| compound | symmetry | case | theory | remark | result |
|---|---|---|---|---|---|
| (0001) face of beta-Si$_3$N$_4$ carrying 6.0 NH$_2$ sites and 6.0 NH sites per nm² | - | band of the Mo-C stretch of C bonded to Mo and O (mixed with the torsion of NH2 bonded to Si; the lower in wavenumber of 2 such; one mode per cell) at the reacting site after the step Mo(CO)6 → Mo(CO)5* + CO, computational cell 1.5 nm² in area | r²SCAN+rVV10 | the product may have lower forms; less sure, as it couples to atoms that were held | assigned motion's contribution to the vibrational band 68 % |
| a-MgSiO$_3$ | - | one N2 molecule, solute at rest in its lowest-energy site in one amorphous cell, centred 2.6 Å from the nearest atom of the solute-free host, minimum solute–host separation r(N–Mg) = 2.19 Å | r²SCAN+rVV10 | a learned potential made the glass; bonds of the glass change | highest harmonic frequency from the guest-only partial Hessian 2480 1/cm; rigid-host harmonic frequency ω of guest mode 2 (in descending order of frequency) 300 1/cm; harmonic vibrational frequency of the guest's 3rd highest mode with the glass atoms frozen 270 1/cm; 4th highest guest harmonic frequency in the frozen-host approximation 250 1/cm; 5th highest guest harmonic frequency in the frozen-host approximation 220 1/cm; 6th highest guest harmonic frequency in the frozen-host approximation 150 1/cm |
| amorphous In-Ga-Zn oxide (In:Ga:Zn = 4:1:1) | - | In atom (bonded to 6 O; 3.95 Å from the defect) at an O vacancy (charge +2; the missing O was bonded to 2 In and 1 Ga; nearest metals In at 2.5 Å, Ga at 2.6 Å, In at 2.6 Å, In at 3.2 Å and In at 3.5 Å) | r²SCAN | such values missed their lab check, which had only other elements; a learned potential made the glass | C_Q(¹¹⁵In) 271 MHz; asymmetry parameter η of the electric field gradient tensor 0.41 |
| Mg-substituted polar orthorhombic Hf$_{0.5}$Zr$_{0.5}$O$_2$ with Mg on 6.25% of cation sites and 3.12% of the O sites vacant to compensate it | - | (111) layer strained biaxially by -2%, random alloy modelled by a single Hf$_{15}$Zr$_{15}$Mg$_2$O$_{62}$ SQS, no domain walls, long axis as 1 and polarization direction as 3, fluorite taken as the nonpolar reference | r²SCAN | not checked against measurements | stiffness coefficient C11 378 GPa; stiffness coefficient C22 402 GPa; stiffness coefficient C33 408 GPa; stiffness coefficient C23 141 GPa; stiffness coefficient C13 123 GPa; stiffness coefficient C12 156 GPa |
| N_O defect near the Al$_2$O$_3$-on-GaN(0001) interface | - | GaN(0001)/a-Al$_2$O$_3$, Ga face, interface 1, 4.7 Å into a-Al$_2$O$_3$, site coordinated by 3 Al | HSE06 | one site in one model; the glass itself may hold the carrier; this method missed its lab check | thermodynamic charge-state transition energy (+1/0) from the valence band top of GaN 0.18 eV; thermodynamic transition level (+1/0), energy below the conduction band edge of GaN 3.03 eV; trap energy E$_T$ − E$_V$ for the +1/0 transition, with respect to the a-Al$_2$O$_3$ valence band 1.10 eV; (+1/0) charge transition level below the CBM of amorphous Al$_2$O$_3$ 4.34 eV |
| CH$_2$CH(CH)O on Ir(100) | - | - | r²SCAN+rVV10//rev-vdW-DF2 | the same calculation in rev-vdW-DF2 missed its lab check | E$_f$ [CH$_4$(g)/H$_2$O(g)/H$_2$(g) reference] 2.47 eV |
| ordered Hf$_{0.5}$Zr$_{0.5}$O$_2$ | Pc, no. 7 | Zr vacancy next to an O vacancy, O site, CN = 1 Hf + 2 Zr, ⟨d⟩ = 2.11 Å, M = 1 μB (q = -1) and 0 μB (q = -2) | HISS | one charge is never the lowest (negative U); such values missed their lab check | Franck–Condon relaxation energy in charge state -1 after a vertical transition from charge state -2 1.51 eV; Huang–Rhys factor in charge state -1, starting from the geometry of charge state -2 45; energy of the effective phonon mode at charge -1, 1D configuration coordinate for the -1/-2 transition 29 meV; Franck–Condon relaxation energy in charge state -2 after a vertical transition from charge state -1 1.63 eV; Huang–Rhys factor in charge state -2, starting from the geometry of charge state -1 47; energy of the effective phonon mode at charge -2, 1D configuration coordinate for the -1/-2 transition 31 meV |
| hydrolytic cleavage of the silicon–nitrogen bond of the SiCN model compound Si(CH$_3$)(OH)$_2$-NHSiH$_3$ facilitated by aqueous NH$_3$ | - | 3 extra explicit H2O, [etchant] = 1 M, associative pathway | LC-ωPBE-D3(BJ)/SMD//B3LYP-D4 | this method missed its lab check; the change with temperature is unreliable; ωB97M-V's Si-N barriers are far below those from measured etch rates | log10 of the Eyring rate constant per bond (s⁻¹) at 80 °C and 1 M etchant -0.5 |
| otherwise clean Si(111)-2×2 with adatoms | - | reaction I* + H* → HI(g) (recombinative desorption) at an adatom and the nearest rest atom (Ge-I and Ge-H), slab model with a 1.54 nm² lateral cell | HSE06-D3(BJ)//r²SCAN+rVV10 | not checked against measurements | energy change of reaction, final state = separated products 2.08 eV |
| N_O in a-InGaZnO$_4$ | - | O site, host bond lengths O–Ga 1.92 Å, O–Zn 2.00 Å, O–Ga 2.11 Å, O–In 2.25 Å | DD-PBE0 | a learned potential made the glass; not checked against measurements, and a related check on crystals missed; one site in one model; includes a lasting rearrangement of the glass | energy of reaction of ½N$_2$ with the oxygen vacancy of charge 0 to give a filled site of charge -1 (Fermi level at the bottom of the conduction band, negative if energetically favourable) -1.12 eV; energy of reaction of ½N$_2$ with the oxygen vacancy of charge +2 to give a filled site of charge -1 (Fermi level at the bottom of the conduction band, negative if energetically favourable) -1.54 eV |
| interstitial H in amorphous In-Hf oxide (In:Hf = 5:1) | - | mean over samples | HSE06 + transition-state theory with r²SCAN prefactors | a learned potential made the glass; the activation energy is too high, to judge by measurements on In-Ga-Zn oxides | effective activation energy of defect diffusion, charge state +1, 100 to 400 °C 1.25 eV |
| amorphous multicomponent oxide with In, Ga and Zn cations in a mole ratio of 2:1:3 | - | O atom (bonded to 2 In and 2 Zn; 3.83 Å from the defect) at interstitial H (charge -1; as a hydroxyl; nearest metals Zn at 2.4 Å, Ga at 2.4 Å, Zn at 2.4 Å, Zn at 2.7 Å and Ga at 3.1 Å) | r²SCAN | not checked against measurements; a learned potential made the glass; it may ionize in a larger cell; metals trap two of the electrons, and in HSE06 such forms are almost never as stable as charge +1; without the cell's charged background, about 0.2 eV higher per unit of positive charge; with the core hole its sign may differ | initial-state O 1s core-level shift (CLS) from the mean O binding energy in the defect-free film -0.35 eV; ΔE$_B$(O 1s, initial state) with respect to the same site in the defect-free cell -0.10 eV |